r2SCAN+rVV10 predicts that Rb3HI2 [P-3m1, No. 164] has an electron DOS effective mass of 0.43 mₑ, a N_c at 300 K of 7.1e+18 cm⁻³, an energy of the next conduction band above the lowest one of 1.06 eV, a m_h* of 11 mₑ, a density of states effective mass of holes of 14 mₑ and a N_v at 300 K of 1.3e+21 cm⁻³.
r2SCAN+rVV10 gives C26H32N2O2 [P1] an electron DOS effective mass of 5.8 mₑ, a N_c at 300 K of 3.5e+20 cm⁻³, an energy of the next conduction band above the lowest one of 0.75 eV, a density of states effective mass of holes of 21 mₑ, a N_v at 300 K of 2.5e+21 cm⁻³ and a splitting of the top two valence bands of 1.04 eV.
DFT-r2SCAN gives Rb3H2(BH4) [Cmc21, No. 36] an electron DOS effective mass of 2.1 mₑ, a N_c at 300 K of 7.5e+19 cm⁻³, an energy of the next conduction band above the lowest one of 0.32 eV, a m_h* of 4.1 mₑ, a density of states effective mass of holes of 4.8 mₑ and a N_v at 300 K of 2.7e+20 cm⁻³.
r2SCAN+U predicts that U(PO4)F [Pnma, No. 62] has an electron DOS effective mass of 24 mₑ, a N_c at 300 K of 2.9e+21 cm⁻³, an energy separation to the next conduction band of the same spin of 0.00 eV, a m_h* of 27 mₑ, a density of states effective mass of holes of 16 mₑ and a N_v at 300 K of 1.6e+21 cm⁻³.
r2SCAN+rVV10 gives (N2)(AsF5) [P1, No. 1] an electron DOS effective mass of 1.6 mₑ, a N_c at 300 K of 5.2e+19 cm⁻³, an energy of the next conduction band above the lowest one of 1.97 eV, a m_h* of 27 mₑ, a density of states effective mass of holes of 31 mₑ and a N_v at 300 K of 4.4e+21 cm⁻³.
r2SCAN+rVV10 gives Cs2LiTiSb2 [Ibam, No. 72] an electron DOS effective mass of 1.5 mₑ, a N_c at 300 K of 4.7e+19 cm⁻³, an energy separation to the next conduction band of the same spin of 0.36 eV, a m_h* of 13 mₑ, a density of states effective mass of holes of 8.3 mₑ and a N_v at 300 K of 6e+20 cm⁻³.
DFT-r2SCAN predicts that YRhO3 [Pnma, No. 62] has an electron DOS effective mass of 6.3 mₑ, a N_c at 300 K of 4e+20 cm⁻³, an energy of the next conduction band above the lowest one of 0.00 eV, a m_h* of 2.5 mₑ, a density of states effective mass of holes of 2.6 mₑ and a N_v at 300 K of 1e+20 cm⁻³.
r2SCAN+rVV10 gives FrCl5 [C2/m, No. 12] an electron DOS effective mass of 3.0 mₑ, a N_c at 300 K of 1.3e+20 cm⁻³, an energy of the next conduction band above the lowest one of 0.48 eV, a m_h* of 2.6 mₑ, a density of states effective mass of holes of 5.3 mₑ and a N_v at 300 K of 3e+20 cm⁻³.